We ran DD-PBE0 on HSE06 geometries on antisite zinc on the indium sublattice (Zn_In) in monoclinic IGZO (InGaZnO4) in P2/m (Ga and Zn ordered in rows, charge 0, spin 1/2, on the In site with 6 O at a mean 2.19 Å, about C2h symmetry) and found that its total spin population on the Ga atoms is 0.00 electrons, its total spin population on the In atoms is -0.01 electrons, its total spin population on the O atoms is 0.90 electrons and its total spin population on the Zn atoms is 0.12 electrons.